With DFT-PBEsol, we obtain for BCdCl2O3TlZn (R3) (at 0.5 GPa) a calculated lowest direct band-gap energy E_dir of 3.828 eV. With DFT-HSE06, we obtain for PdSe4Sn (C2/m) (C2/m symmetry prior to optimization) a calculated lowest direct band-gap energy E_dir of 0.908 eV and a hole effective mass m_h* harmonically averaged over directions of 0.253 m0. With DFT-HSE06, we obtain for Bi3AsS3Te3 (Pm) a calculated lowest direct band-gap energy E_dir of 0.875 eV. Calculations on InGaB2As4 (P1) with PBE0 yield a calculated lowest direct band-gap energy E_dir of 1.575 eV.